Computed values

We ran r2SCAN meta-GGA on Ta3Ni4 (R-3, No. 148) and found that its volume is 14 Å³/atom. When In2GaS3 (P-3m1) is calculated with PET-OMAD-S (machine-learned potential), the volume is 21 Å³/atom. When ordered Ti1.5Zr0.5N (Amm2, No. 38) (under 15 GPa) is calculated with DFT-LDA, the volume is 12 Å³/atom. When ScInAl2N4 (I-4) (-1% biaxial strain in the (001) plane) is calculated with PET-OMAD-S (machine-learned potential), the volume is 12 Å³/atom.